Simulation summary

formula; space group; case; theory; E_form [eV]
TaMnPt2; P4/mmm; neutral Mn vacancy, 32-atom cell, from the pure elements; DFT-PBEsol; 1.8